hydroxylated rutile SnO2(110), with 4.7 terminal OH and 4.7 bridging OH per nm², after adsorbing 1.6 HF per nm², surface area of 1.29 nm² per cell by RPBE//r2SCAN+rVV10 (remark: sensitive to the slab's thickness) → shift of the vacuum level from the unmodified surface (against the potential deep in the slab) -0.08 eV
WSi2 [I4/mmm], C11b structure, in uniaxial strain normal to (100), lateral lattice held by r²SCAN (remark: past the first instability in r2SCAN) → distance between the Si-Si neighbours that the load stretches most (at 18% tensile strain) 2.834 Å, distance between the Si-Si neighbours that the load stretches most (at 21% tensile strain) 2.872 Å, distance between the Si-Si neighbours that the load stretches most (at 24% tensile strain) 2.910 Å, distance between the Si-Si neighbours that the load stretches most (at 27% tensile strain) 2.949 Å
Si(100)-(2×1):H (one H on each dimer atom) with 6.8 H per nm² replaced by I, surface area of 1.18 nm² per cell by r2SCAN+rVV10 → number of broken back bonds in the cell 0.0
gas-phase reaction TiBr4 + H2S → TiBr3(SH) + HBr by PBE0-D3(BJ) (remark: not checked against measurements; the barrier from the reactants' complex may be much higher) → activation enthalpy at 298 K (one step, from separated reactants) 71.8 kJ/mol, activation entropy at 298 K and 1 bar (one step, from separated reactants) -131 J/(mol K)
a-In–Ga–Zn–O with cation ratio In:Ga:Zn = 1:1:4, Ga atom (bonded to 5 O; 3.54 Å from the defect) at an O vacancy holding one H (charge +1; as H on metal; the missing O was bonded to 1 Ga and 3 Zn; nearest metals Ga at 1.7 Å, Zn at 1.9 Å, Zn at 2.5 Å, Zn at 2.6 Å and Zn at 3.2 Å) by r²SCAN (remark: such values missed their lab check; a learned potential made the glass; includes a lasting rearrangement of the glass) → quadrupole coupling C_Q of ⁷¹Ga 23.2 MHz, field-gradient asymmetry η 0.88
pristine W(110), Cl atom (bonded to 3 W of the surface; one of 2 alike) of reacted BCl3 (split into BCl (on W) and 2 × Cl (on W)), adsorption density 0.88 nm⁻² by RPBE ΔSCF on r2SCAN+rVV10 geometries (remark: not checked against measurements; other products may be lower) → core-level Cl 2p3/2 binding-energy shift (relative to Cl bonded to B in gaseous BCl3, after adding the adsorbate-free surface's work function) -2.49 eV
single manganese solute atom on a substitutional site 2.1 Å below the (110) surface of molybdenum by RPBE on rescaled rev-vdW-DF2 geometries (remark: the same calculation in rev-vdW-DF2 missed its lab check on pure metals) → substitution energy (Mn taken from a free Mn atom, Mo returned to solid Mo) -2.84 eV, segregation energy (from the like site 4.4 Å deep, negative if this site is favored) -0.04 eV
amorphous SiOCN network in which 11% of the atoms are hydrogen (simulation cell Si40O40N18C10H14), one NO molecule, at one cell's bottleneck, in a ring of 9 Si, 2 C, 4 N and 3 O atoms, centred 1.96 Å from the nearest atom of the undisturbed glass, closest contact N to H 2.33 Å by r2SCAN+rVV10 (remark: the glass is a bond-switching model; the search can miss sites where the gas takes an electron or reacts) → length of the hop over the barrier 4.6 Å, largest net move of an atom of the glass in the hop over the barrier 0.5 Å, barrier of that single hop from its shallower side (at coarser settings) 0.37 eV, barrier of that single hop from its deeper side (at coarser settings) 0.90 eV
added Li atom in a-Si:H (H content 10 at.%), in charge state +1, mean value across supercells by r²SCAN (remark: not checked against measurements; a learned potential made the glass; a saddle is unconfirmed) → barrier to migrate 10 Å from its lowest site 0.82 eV
wurtzite GaN co-doped with Zn (4.17% of cation sites) and Ta (2.08% of cation sites), 0 GPa, Ga45Zn2TaN48 quasirandom supercell, single configuration, one polar domain by r2SCAN+rVV10 (remark: not checked against measurements) → piezoelectric constant e33 0.82 C/m², piezoelectric constant e31 -0.43 C/m², piezoelectric constant e15 -0.30 C/m², piezoelectric constant e31,f of a clamped film -0.65 C/m²
substitutional Sb at the Co site 3.8 Å below the Si-terminated CoSi2(111) surface by RPBE on rescaled rev-vdW-DF2 geometries (remark: the same calculation in rev-vdW-DF2 missed its lab check on pure metals; the thin clean slab is slightly more stable with its upper planes slid; metastable, as a structure with a displaced host atom lies lower) → substitution energy (Sb taken from gaseous SbH3 minus 3/2 H2, Co returned to ferromagnetic solid Co) 2.57 eV
aluminum (Al) [Fm-3m, cubic], substitutional Mn atom, supercell size: 108 sites by r²SCAN → Bader charge of Mn -0.35 e, shortest Mn-Al distance 2.78 Å, displacement of Mn off the lattice site 0.00 Å, coordination number of Mn 12, relaxation volume -4.8 Å³, isotropic value of the elastic dipole tensor -2.8 eV